{"formula": "hydroxylated α-cristobalite SiO2(101) with 4.9 single silanols per nm²", "case": "reaction O-Sb(NMe2)2* + H2O + H2O → O-Sb(NMe2)(OH)* + HNMe2 + H2O (co-reactant's ligand exchange; following O-H* + Sb(NMe2)3 → O-Sb(NMe2)2* + HNMe2; the grafted Sb is bonded to one O of the surface), surface cell area 1.63 nm²", "xc": "rev-vdW-DF2//r2SCAN+rVV10", "remark": "r2SCAN+rVV10 missed its lab check on barriers", "surface reaction barrier from the adsorbed reactant, E_act [eV]": 0.40, "transition-state energy relative to the separated reactants [eV]": -0.70, "reverse reaction barrier relative to the adsorbed product state [eV]": 0.37, "overall kinetic barrier for reaction and desorption (largest cumulative climb between any state and a later one) [eV]": 0.93}